First-principles data

[rev-vdW-DF2] WTaSe2Te2 (P-6m2): E_f = -0.43 eV atom⁻¹
[GGA-PBEsol] SnPtS4 (tin platinum sulfide), sheet: orientationally averaged effective hole mass (harmonic average) = 0.456 mₑ
[GGA-PBE] InGa2AlSb4 (Cm) (remark: without LO-TO splitting): maximum zone-center phonon frequency (no LO-TO splitting) = 303 cm^-1
[r²SCAN] cubic Laves phase CaPd2, under 4.5 GPa (remark: without LO-TO splitting): maximum zone-center phonon frequency (no LO-TO splitting) = 274 cm^-1